r2SCAN+rVV10 predicts that Ta3InCdHgTl2O14 (P-1) has a volume per atom of 12.9 Å³ per atom.

r2SCAN+rVV10 gives the cesium copper gallium arsenide Cs2CuGaAs2 (P42/m) a volume per atom of 30.9 Å³ per atom.

r2SCAN+rVV10 gives the Li-Pt-Zn compound LiPtZn2 (Fm-3m) a volume per atom of 13.6 Å³ per atom.

SCAN predicts that the titanium niobium oxide TiNbO4 (Pc) has a volume per atom of 10.3 Å³ per atom.

r2SCAN+rVV10 gives Cu17S8 (P2) a volume per atom of 14.2 Å³ per atom.

r2SCAN predicts that the lanthanum yttrium oxide La4Y2O9 (C2/m) has a volume per atom of 15.9 Å³ per atom.

r2SCAN+rVV10 predicts that Hf2Si2TeSe (P4mm) has a volume per atom of 20.2 Å³ per atom.

r2SCAN predicts that the Dy-Mn-Ga compound DyMnGa (P-62m) has a volume per atom of 20.4 Å³ per atom.